Simulation summary

Compound & Space group & Theory & Computed excess of the optical onset over the energy gap [eV] & Photon energy at which the direct absorption coefficient reaches 10 μm⁻¹ [eV] & α at 589 nm (direct transitions only) [per μm] & Theoretical maximum power conversion efficiency of a 0.5 μm thick solar cell from direct absorption [%] \\
\hline
SnBeNa$_{2}$As$_{2}$ & P3m1, trigonal & r2SCAN shifted to the HSE06 gap & 0.62 & 2.31 & 1.7 & 15.6 \\
Al$_{3}$EuLaO$_{7}$ & P2$_{1}$, monoclinic & r2SCAN shifted to the HSE06 gap & 0.68 & 3.05 & 0.00 & 11.7 \\
Ag$_{3}$RbCs$_{2}$Sb$_{2}$ & R-3m, rhombohedral & r2SCAN+rVV10 shifted to the HSE06 gap & 0.42 & 2.36 & 0.83 & 16.3 \\
SrSe$_{4}$Br$_{6}$ & P-1, triclinic & r2SCAN+rVV10 shifted to the HSE06 gap & 0.11 & 2.71 & 0.00 & 11.9 \\
SnZnAsP & R3m, rhombohedral & r2SCAN shifted to the HSE06 gap & 0.08 & 1.95 & 15 & 16.2 \\
BeHgS$_{2}$ & Pmn2$_{1}$, orthorhombic & r2SCAN shifted to the HSE06 gap & 0.23 & 3.12 & 0.58 & 16.3 \\
CaAg2NpS4 & I-4m2 & r2SCAN shifted to the HSE06 gap & 0.01 & 0.98 & 12 & 19.1 \\
Ag5InF8 & C2/m & r2SCAN shifted to the HSE06 gap & 0.40 & 5.64 & 0.00 & 8.3 \\
ZrNa$_{2}$Rb$_{2}$Te$_{4}$ & C222, orthorhombic & r2SCAN+rVV10 shifted to the HSE06 gap & 0.20 & 3.08 & 0.00 & 11.5 \\
Ag$_{3}$YS$_{3}$ & R-3, rhombohedral & r2SCAN shifted to the HSE06 gap & 0.04 & 2.75 & 0.00 & 16.0 \\
AuTlBr$_{6}$ & P-1, triclinic & r2SCAN+rVV10 shifted to the HSE06 gap & 0.23 & 2.37 & 0.059 & 16.5 \\
RbAgS$_{2}$O$_{8}$ & P-1, triclinic & r2SCAN shifted to the HSE06 gap & 0.22 & 2.41 & 0.00 & 13.9 \\